LDA predicts that a two-dimensional (2D) nanosheet of S₂Se₂SnTa [Pm, monoclinic] (layer count 1) (remark: doubtful) has a vacuum work function of 5.54 eV.
PBEsol gives the (110) surface of CuSn4 [Ccce] (11.3 Å film) a vacuum work function of 4.08 eV.